Simulation summary

Calculations on bond cleavage in BH3* to yield BH2* and H* on Ir(111) with an acetylacetonate adlayer of 1.9 ligands nm⁻² (1.61 nm² cell, acac: acetylacetonate) with RPBE//rev-vdW-DF2 (remark: the saddle is mainly another motion than the bond's breaking; the clean surface's cell may differ in width; the clean surface's value is doubtful; further bonds break past the saddle; the top lies below the separated reactants or products) yield an energy of the transition state less that on the clean surface, both relative to the gas of 0.11 eV. Calculations on the N2H4* → NH2NH* + H* step on the (0001) facet of Ru precovered with 1.3 hfac per nm² (1.59 nm² cell, hfac: hexafluoroacetylacetonate) with RPBE//rev-vdW-DF2 (remark: the clean surface's cell may differ in width) yield an energy of the transition state less that on the clean surface, both relative to the gas of -0.32 eV. Calculations on the decomposition of HCOOH* into HCOO* and H* over Rh(211) with MeCp preadsorbed at 1.7 × 10¹⁴ cm⁻² (supercell area of 1.78 nm²) with r2SCAN+rVV10//rev-vdW-DF2 (remark: the same calculation in rev-vdW-DF2 missed its lab check on clean surfaces' barriers; the layer has a lower arrangement that the search missed; the slab's lower magnetic state isn't used; the clean surface's cell may differ in width) yield an energy of the transition state less that on the clean surface, both relative to the gas of -0.09 eV. Calculations on HI* → H* + I* on PF3-precovered Mo(110) (3.6 PF3/nm²) (supercell area of 1.12 nm²) with rev-vdW-DF2 (remark: this method missed its lab check on clean surfaces' barriers; the clean surface was searched harder than the layer; the saddle is mainly another motion than the bond's breaking; the clean surface's value is doubtful) yield an energy of the transition state less that on the clean surface, both relative to the gas of -0.10 eV. Calculations on SiH3Cl(ad) → SiH2Cl(ad) + H(ad) on Ni/Si-terminated NiSi(111) precovered with CO at 8.6 × 10¹⁴ cm⁻² (supercell area of 1.16 nm²) with rev-vdW-DF2 (remark: this method missed its lab check on clean surfaces' barriers; the surface itself rearranges; the clean surface's value is doubtful; it binds differently on the clean surface) yield an energy of the transition state less that on the clean surface, both relative to the gas of 0.79 eV.